According to PBE, C3 Nb2 Ta1 (space group Immm, orthorhombic) has a cell volume per atom of 11.3 Å³ per atom. At the PBE level, Fe4 V8 Y1 (space group Fmmm, orthorhombic) shows a largest local magnetic moment (spin contribution) of 0.940 Bohr magnetons. At the PBE level, HgZnSe2 (space group P3m1) (-2% uniaxial strain along [0001]) shows a strain-induced change in total energy of 2.142 meV atom⁻¹ and a uniaxial stress (tension positive) of -1.217 GPa. At the PBE level, Al3 Ga1 Mg2 O8 (space group C2/m, monoclinic) (-2.4% biaxial strain parallel to (100), zero out-of-plane strain) shows a nearest-neighbor distance averaged over all atoms of 1.839 angstrom, a minimum first-shell distance around Ga of 1.958 angstrom and a largest Ga–ligand distance in the first coordination shell of 2.002 angstrom.